Q: What does Boltzmann equation in r2SCAN give for ZnLuLiP2 [P3m1] (temperature: 300)?
A: The lattice thermal conductivity (κxx + κyy + κzz)/3 at 300 K in r2SCAN is 6.9 W m-1 K-1, the smallest eigenvalue of the κL tensor at 300 K (r2SCAN-BTE) is 6.43 W m-1 K-1, the ratio of κL in the most conductive direction to that in the least conductive at 300 K (Boltzmann transport, r²SCAN) is 1.11, the mean relative spectral width of the phonon modes at 300 K from Boltzmann transport theory at the r²SCAN level is 1.71 % and the off-diagonal fraction κOD/κL at 300 K (BTE, r2SCAN) is 1.33 %.